Calculations on In_Hf point defect close to the interface of amorphous HfO$_2$ on amorphous In$_3$GaZn$_2$O$_8$ (distance to interface 1 = 0.0 Å, in a-In$_3$GaZn$_2$O$_8$, O coordination number 6) with r2SCAN meta-GGA (remark: one site in one model; the glass itself may hold the carrier; involves a charge at which the stack's own anions bond to each other; the same calculation in HSE06 missed its lab check) yield a (+1/-1) charge transition level above the a-In$_3$GaZn$_2$O$_8$ VBM of 0.23 eV.

With HISS, we obtain for interstitial-type O defect near the boundary of non-crystalline Al$_2$O$_3$ on non-crystalline In$_3$GaZn$_2$O$_8$ (2.4 Å into amorphous In$_3$GaZn$_2$O$_8$ from interface 1, bonded to 2 Ga + 1 O at charge +2 and to 2 Ga + 1 Zn at charge -2) (remark: one site in one model; the glass itself may hold the carrier; the defect moves or rebonds away from this site; not converged with the cell's size; the same calculation in HSE06 missed its lab check) a (+2/+1) charge transition level above the a-In$_3$GaZn$_2$O$_8$ VBM of 0.63 eV.